First-principles data

Q: What does HSE06 give for a substitutional Ge impurity at the Si site (9-fold site) in Sc2ZrNi4Si4 [Immm] (25% Ge doping)?
A: The density of states within about 0.4 eV of the Fermi energy is 0.338 states/eV per atom.

Task: estimate the HSE06 result for Bi4P3Se [Pm].
Answer: density of states within about 0.4 eV of the Fermi energy 0.282 states/eV per atom

Task: estimate the TM result for Sr2MgAu4Ge3 [P-4m2].
Answer: density of states within about 0.4 eV of the Fermi energy 0.401 states/eV per atom

Task: estimate the PBEsol result for a substitutional Co impurity at the Mn site in La2MnAuN [P4/mmm] (25% Co doping) (remark: doubtful).
Answer: density of states within about 0.4 eV of the Fermi energy 0.726 states/eV per atom, spin polarization near the Fermi level -2.31 %, M_tot per cell 0.164 Bohr magnetons and maximum atom-resolved spin moment 1.908 Bohr magnetons